DFT results

Ti$_{2}$Hf$_{3}$Ge$_{3}$ (P6$_{3}$/mcm) | r2SCAN | states at Fermi level with spin-orbit coupling: 0.44 per eV per atom
Hf2GaN (R-3m) | r2SCAN | resistivity times mean free path along worst axis: 15.7 ×10⁻¹⁶ Ω m²